{"compound": "nonpolar o-phase (Pbcn) ZrO2 (111) film with 5 layers of metal ions and vacuum on both sides", "system": "indexed on a 5.0 × 5.6 × 5.2 Å cell, with 4 H2O taken up on each face per 48 Å² cell", "method": "LDA on r2SCAN+rVV10 geometries", "remark": "not checked against measurements; the Pbcn crystal isn't quite a minimum", "energy above the monoclinic bulk (space group P21/c), with H2O referenced to the free molecule at 0 K [meV per cation]": 4.1}
{"compound": "a free-standing (-101) film of 8 cation layers cut from monoclinic (P21/c) HfO2", "system": "with 3 H2O taken up on each face per 35 Å² cell", "method": "one-shot HSE06 on r2SCAN+rVV10 orbitals and geometries", "remark": "not checked against measurements", "energy above the monoclinic bulk (space group P21/c), with H2O referenced to the free molecule at 0 K [meV per cation]": -50.1}